First-principles data

- orthorhombic NbPdSi in Imma, orthorhombic: DFT (r2SCAN) DOS within ~0.2 eV of EF 0.546 states/eV per atom
- tetragonal Mn₂Fe₅Al in I4/mmm, tetragonal: PBEsol+SOC DOS within ~0.2 eV of EF 1.250 states/eV per atom, max. atomic spin moment ms 2.401 μ_B, highest atom-resolved orbital moment mL in absolute value 0.050 μ_B
- monoclinic ordered MgGeSe₁.₅Te₁.₅ in Cm, monoclinic: r²SCAN+rVV10 DOS within ~0.2 eV of EF 0.110 states/eV per atom
- trigonal TaSiGe in P3₁12, trigonal, -1.6% axial strain in the [0001] direction: HSE03 DOS within ~0.2 eV of EF 0.292 states/eV per atom, energy relative to the unstrained structure 5.611 meV atom⁻¹, uniaxial normal stress (compression negative) -7.612 GPa
- Au2CuSn4 in C2/m: DFT (PBEsol) DOS within ~0.2 eV of EF 0.331 states/eV per atom
- orthorhombic Ti₂MoGe₂Si₄ in C222, orthorhombic, (100) plane strained biaxially by +1.5%, remaining dimensions unchanged: DFT (r2SCAN) DOS within ~0.2 eV of EF 0.302 states/eV per atom, energy relative to the unstrained structure 8.240 meV atom⁻¹, mean in-plane stress (negative in compression) 6.005 GPa
- In2Sb2Se3Te3 in Imm2: OFR2 DOS within ~0.2 eV of EF 0.508 states/eV per atom
- orthorhombic Sr₂NiAuAl₄ in Amm2, orthorhombic, -3% isotropic strain within the (001) plane: hybrid DFT (HSE06) DOS within ~0.2 eV of EF 0.360 states/eV per atom
- Nb3TiC2Sn2 in P3m1: HISS DOS within ~0.2 eV of EF 0.320 states/eV per atom
- tetragonal Ti₄CoHg₃ in P4/mmm, tetragonal: DFT (LDA) DOS within ~0.2 eV of EF 1.455 states/eV per atom, max. atomic spin moment ms 0.000 μ_B
- orthorhombic Ti₂Ag₃ in Cmcm, orthorhombic: hybrid DFT (HSE06) DOS within ~0.2 eV of EF 0.429 states/eV per atom, spin polarization around the Fermi energy -8.32 %, max. atomic spin moment ms 1.108 μ_B
- tetragonal WCo₂Zn in P4/mmm, tetragonal, -1.6% isotropic strain within the (001) plane: hybrid DFT (HSE06) DOS within ~0.2 eV of EF 0.426 states/eV per atom, average Fermi velocity 6.570 10⁵ m/s
- tetragonal YFe₂Ge₂ in I4/mmm, tetragonal: PBEsol+SOC DOS within ~0.2 eV of EF 0.972 states/eV per atom, max. atomic spin moment ms 0.553 μ_B, highest atom-resolved orbital moment mL in absolute value 0.016 μ_B
- CaMgCu2Al2 in P-3m1: DFT (PBEsol) DOS within ~0.2 eV of EF 0.414 states/eV per atom
- orthorhombic CaLu₃Se₄ in Cmmm, orthorhombic: LDA+SOC DOS within ~0.2 eV of EF 0.420 states/eV per atom
- ZrTiN2 in C2/m, -4.5% uniaxial strain along [100]: DFT (PBEsol) DOS within ~0.2 eV of EF 0.368 states/eV per atom, energy relative to the unstrained structure 25.18 meV atom⁻¹, uniaxial normal stress (compression negative) -16.42 GPa
- monoclinic CoPb₂ in C2/m, monoclinic: optB86b-vdW DOS within ~0.2 eV of EF 0.789 states/eV per atom, spin polarization around the Fermi energy -34.18 %, max. atomic spin moment ms 0.982 μ_B
- orthorhombic TaCo in Cmcm, orthorhombic: DFT (PBEsol) DOS within ~0.2 eV of EF 0.530 states/eV per atom, average Fermi velocity 2.778 10⁵ m/s, G_VRH 94.83 GPa, VRH Young's modulus 252.5 GPa, νH 0.331, longitudinal wave speed cL in a polycrystal 5.122 km/s
- monoclinic FeCo₄Ni₂Pd in Pm, monoclinic: DFT (r2SCAN) DOS within ~0.2 eV of EF 0.818 states/eV per atom, spin polarization around the Fermi energy -65.91 %, max. atomic spin moment ms 3.011 μ_B
- hexagonal Bi₂GeN in P6₃/mmc, hexagonal, lattice parameters set to Sc₂GeN values: DFT (PBEsol) DOS within ~0.2 eV of EF 0.395 states/eV per atom
- hexagonal BaPdAs in P-6m2, hexagonal: AM05 (remark: doubtful: the average over energy may be far from the value at the Fermi level itself, and can even change the other way) DOS within ~0.2 eV of EF 0.665 states/eV per atom
- hexagonal SrCuPb in P6₃/mmc, hexagonal: vdW-DF-C09 DOS within ~0.2 eV of EF 0.756 states/eV per atom
- orthorhombic Ni₅ZnAl₂ in Cmmm, orthorhombic: hybrid DFT (HSE06) DOS within ~0.2 eV of EF 0.165 states/eV per atom
- trigonal MoCr₃Al₂C₂ in P3m1, trigonal: hybrid DFT (HSE06) DOS within ~0.2 eV of EF 0.324 states/eV per atom, G_VRH 156.4 GPa, VRH Young's modulus 378.9 GPa, c11 423.2 GPa, c12 104.3 GPa, c13 132.6 GPa